formula	system	method	remark	smallest r(Cl–Zr) to a substrate atom [Å]	largest Cl(adsorbate)–Zr(surface) bond distance [Å]	z coordinate relative to the highest non-hydrogen atom of the slab without adsorbate [Å]
bare monoclinic-phase ZrO$_{2}$ ($\bar{1}$11) substrate	Cl atom (bonded to 2 Zr of the surface) of reacted SiCl4 (split into Cl3Si (on O and Zr) and Cl (on Zr)), coverage 0.75 × 10¹⁴ cm⁻²	r2SCAN+rVV10	other products may be lower	2.62	2.92	0.9